First-principles data

crystal	system	functional	remark	result
bare (110) face of NiAl	surface Ni atom (bonded to 6 Al and 3 Ni, and to 2 C of the adsorbate; level with the adsorbate-free surface's top heavy atom) beside intact adsorbed thiophene, adsorbed at a surface density of 1.08 × 10¹⁴ per cm²	RPBE ΔSCF on r²SCAN+rVV10 geometries	its lab check passed, but had no case like this	Ni 2p3/2 core-level binding energy relative to E_F (calibrated against one experimental peak) 853.03 eV; E_B(Ni 2p3/2) − E_B(substrate Ni 2p3/2) 0.15 eV
clean NiSi(010) surface (indexed in Pnma with b as the shortest axis)	surface Ni atom (bonded to 4 Si, and to Cl of the adsorbate; 0.2 Å above the adsorbate-free surface's top heavy atom) beside intact adsorbed AlCl3, adsorbed at a surface density of 0.89 × 10¹⁴ per cm²	PBEsol ΔSCF on r²SCAN+rVV10 geometries	its lab check passed, but had no case like this; the thin slab distorts; the surface is metastable, as it has a lower form; its calibration, in a metal, may not carry over	Ni 2p3/2 core-level binding energy relative to E_F (calibrated against one experimental peak) 852.85 eV